Calculated properties

LaNaTe$_2$ in R-3m, #166 | LDA | hole mass (harmonic mean over directions): 0.670 m_e
HfLaNO$_2$ in I2$_1$2$_1$2$_1$, #24 | LAK | hole mass (harmonic mean over directions): 1.266 m_e
NbO$_5$Ta in I4mm, #107, under 8 GPa pressure | PBE (remark: doubtful) | hole mass (harmonic mean over directions): 1.493 m_e
SnGe3Si2N8 in Pm | LDA | hole mass (harmonic mean over directions): 1.421 m_e
alpha-AlLiO$_2$ in R-3m, #166 | LDA | hole mass (harmonic mean over directions): 1.682 m_e
CdGe$_2$MgP$_4$ in I-4, #82, +2.4% (001) biaxial strain | PBEsol | hole mass (harmonic mean over directions): 0.230 m_e | energy relative to the unstrained cell: 6.340 meV/atom | mean in-plane stress, positive in tension: 1.906 GPa
AlAsClCu in R3m, #160, +2.4% (0001) biaxial strain | PBEsol+U | hole mass (harmonic mean over directions): 0.288 m_e | energy relative to the unstrained cell: 8.663 meV/atom | mean in-plane stress, positive in tension: 2.689 GPa
Rb2CaH4 in I4/mmm | PBEsol | hole mass (harmonic mean over directions): 1.365 m_e
cubic CaF$_2$, +0.5% (001) biaxial strain | PBEsol (remark: doubtful) | hole mass (harmonic mean over directions): 1.954 m_e
ordered Ga$_{0.75}$Al$_{0.25}$N in R3m, #160 | PBE | hole mass (harmonic mean over directions): 0.427 m_e
Mg3MnO4 in Pm-3m, +2% biaxial strain in the (001) plane, other dimensions held | PBEsol (remark: doubtful) | hole mass (harmonic mean over directions): 1.407 m_e | energy relative to the unstrained cell: 7.915 meV/atom
SnSi2O6 in C2, on the lattice of GeSi2O6 | r2SCAN | hole mass (harmonic mean over directions): 2.582 m_e
Ge4SSe2Te in Pm, +4.5% uniaxial strain along [010] | GLLB-SC | hole mass (harmonic mean over directions): 0.341 m_e
orthorhombic O$_3$SnSr in Pnma, #62 | GLLB-SC (remark: doubtful) | hole mass (harmonic mean over directions): 2.288 m_e
wurtzite CSi, +1.6% (10-10) biaxial strain | PBE | hole mass (harmonic mean over directions): 0.649 m_e [measured: unstrained CSi (alpha, wurtzite, P63mc): hole mass = 1 m_e (300 K)]
La$_5$O$_9$Sc in R3, #146 | PBEsol (remark: doubtful) | hole mass (harmonic mean over directions): 5.556 m_e